DFT results

[r2SCAN meta-GGA] NaC in No. 71: total-energy difference E − E_I41/acd = -0.340 meV per atom
[r2SCAN+D3(BJ)] C₈H₁₈N₂Te₄ in No. 12, +1.5% (100) biaxial strain, out-of-plane dimension fixed: avg. NN distance r_NN = 1.229 Å, shortest H–neighbor distance in the first coordination shell = 1.055 Å, maximum distance from H to its first-shell neighbors = 1.096 Å
[DFT (PBEsol)] Ba₄GeTeIBr in No. 74, Imma atomic arrangement with 100% mixed pairs: electron band mass = 0.20 m_e
[mBEEF] InAl₃Sb₂As₂ in No. 160, -1.5% equibiaxial strain in (0001): atomic volume = 27 Å^3/atom